First-principles data

- (101)-oriented alpha-cristobalite SiO2 with 4.9 Q3 Si-OH surface sites per nm², band of the bend of OH bonded to Si (the higher in wavenumber of 2 such; one mode per cell) at the reacting site after the step Ru(chd)(CO)3 → Ru(chd)(CO)2* + CO (chd = 1,3-cyclohexadiene), A_cell = 1.6 nm²: DFT-PBEsol (remark: not checked against measurements; the product may have lower forms) surface-normal component of the infrared intensity per cell 0.3 km/mol